First-principles data

Task: estimate the rev-vdW-DF2 result for CH3N(CH2)CH3* → CH3N(CH2)CH2* + H* on the Al-terminated RuAl(100) surface.
Answer: d(C–H) at the transition state for the bond being cleaved 1.47 Å, rigid-slab imaginary frequency at the first-order saddle point, given as a positive number 1356 1/cm, transition-state net Bader charge of the adsorbate -1.41 e and change in forward activation energy on including zero-point energy -0.17 eV

Q: What does rev-vdW-DF2 give for the decomposition of surface-bound CHCCCH to surface-bound CHCCC and hydrogen adatom on Mo(321)?
A: The d(C–H) at the transition state for the bond being cleaved is 1.55 Å, the rigid-slab imaginary frequency at the first-order saddle point, given as a positive number is 972 1/cm, the transition-state net Bader charge of the adsorbate is -2.47 e and the change in forward activation energy on including zero-point energy is -0.15 eV.

Task: estimate the rev-vdW-DF2 result for conversion of the ring species cyclo[C(CCH)CCHCHCH]* to cyclo[C(CC)CCHCHCH]* with release of H* onto Al/Co-terminated CoAl(110).
Answer: d(C–H) at the transition state for the bond being cleaved 1.56 Å, rigid-slab imaginary frequency at the first-order saddle point, given as a positive number 842 1/cm, transition-state net Bader charge of the adsorbate -1.83 e and change in forward activation energy on including zero-point energy -0.15 eV

Q: What does rev-vdW-DF2 give for the reaction Ti(N(CH3)2)2* → Ti(CH3NCH2)(N(CH3)2)* + H* on Si-terminated C49-TiSi2(021) (axes a < c < b) (remark: the barrier may be too low, as DFT didn't follow the whole path)?
A: The d(C–H) at the transition state for the bond being cleaved is 1.57 Å, the rigid-slab imaginary frequency at the first-order saddle point, given as a positive number is 785 1/cm, the transition-state net Bader charge of the adsorbate is -0.50 e and the change in forward activation energy on including zero-point energy is -0.14 eV.

Q: What does rev-vdW-DF2 give for the reaction Ru(PhEt)(chd)* → Ru(cyclo[CH2CHCHCHCHCH])(PhEt)* + H* on Ru(0001) (PhEt: ethylbenzene, chd: 1,3-cyclohexadiene)?
A: The d(C–H) at the transition state for the bond being cleaved is 1.53 Å, the rigid-slab imaginary frequency at the first-order saddle point, given as a positive number is 819 1/cm, the transition-state net Bader charge of the adsorbate is 0.19 e and the change in forward activation energy on including zero-point energy is -0.10 eV.

Q: What does rev-vdW-DF2 give for the decomposition of surface-bound CHOH to surface-bound COH and hydrogen adatom on Ir(211)?
A: The d(C–H) at the transition state for the bond being cleaved is 1.28 Å, the rigid-slab imaginary frequency at the first-order saddle point, given as a positive number is 202 1/cm, the transition-state net Bader charge of the adsorbate is -0.09 e and the change in forward activation energy on including zero-point energy is -0.09 eV.

Task: estimate the rev-vdW-DF2 result for the reaction dmap* → CH3N(CH3)CH2C(CH3)O* + H* on Ni-terminated δ-Ni2Si(100) (axes b < a < c) (dmap: 1-dimethylamino-2-propoxide).
Answer: d(C–H) at the transition state for the bond being cleaved 1.65 Å, rigid-slab imaginary frequency at the first-order saddle point, given as a positive number 631 1/cm, transition-state net Bader charge of the adsorbate -0.80 e and change in forward activation energy on including zero-point energy -0.17 eV

Task: estimate the rev-vdW-DF2 result for the decomposition of surface-bound CH3NC(CH3)NCH2 to surface-bound CH3NC(CH3)NCH and hydrogen adatom on Rh(111).
Answer: d(C–H) at the transition state for the bond being cleaved 1.49 Å, rigid-slab imaginary frequency at the first-order saddle point, given as a positive number 774 1/cm, transition-state net Bader charge of the adsorbate -0.31 e and change in forward activation energy on including zero-point energy -0.14 eV

Q: What does rev-vdW-DF2 give for the decomposition Ti(C2H5)(CH3)Cl2* → Ti(C2H4)(CH3)Cl2* + H* over Al-terminated γ-TiAl(110) (remark: further bonds break past the saddle)?
A: The d(C–H) at the transition state for the bond being cleaved is 1.55 Å, the rigid-slab imaginary frequency at the first-order saddle point, given as a positive number is 507 1/cm, the transition-state net Bader charge of the adsorbate is -1.53 e and the change in forward activation energy on including zero-point energy is -0.11 eV.

Task: estimate the rev-vdW-DF2 result for the reaction CHC* → C2* + H* on Al-terminated θ-CuAl2(001) (remark: the surface itself rearranges).
Answer: d(C–H) at the transition state for the bond being cleaved 1.76 Å, rigid-slab imaginary frequency at the first-order saddle point, given as a positive number 630 1/cm, transition-state net Bader charge of the adsorbate -2.39 e and change in forward activation energy on including zero-point energy -0.13 eV

Task: estimate the rev-vdW-DF2 result for the CH3* → CH2* + H* step on the Si-terminated IrSi(011) slab (axes b < a < c).
Answer: d(C–H) at the transition state for the bond being cleaved 1.63 Å, rigid-slab imaginary frequency at the first-order saddle point, given as a positive number 702 1/cm, transition-state net Bader charge of the adsorbate -0.66 e and change in forward activation energy on including zero-point energy -0.11 eV

Q: What does rev-vdW-DF2 give for the reaction CH3CH(CH3)NCHCNC(CH2)CH2* → CH3CH(CH2)NCHCNC(CH2)CH2* + H* on Ni(111)?
A: The d(C–H) at the transition state for the bond being cleaved is 1.59 Å, the rigid-slab imaginary frequency at the first-order saddle point, given as a positive number is 730 1/cm, the transition-state net Bader charge of the adsorbate is -1.10 e and the change in forward activation energy on including zero-point energy is -0.18 eV.